CuIn2AsSe2 (I-4m2) was studied in SOGGA (remark: without LO-TO splitting), where its top optical phonon equals 221 cm-1.

Within DD-RSH-CAM, thortveitite (Sc2Si2O7) (C2/m) (at 12 GPa) is found to have a calculated smallest direct gap of 8.885 eV.

Within hybrid DFT (HSE06), K2HgSnSe4 (I-42m) ((001) plane strained biaxially by -1.5%) (remark: without LO-TO splitting) is found to have a top optical phonon of 245 cm-1.

CoRh3As4 (Pm) was studied in DFT (PBEsol), where its longitudinal speed of sound in a polycrystal equals 5.414 km/s, its transverse speed of sound in a polycrystal equals 2.757 km/s and its elastic Debye temperature equals 375.4 K.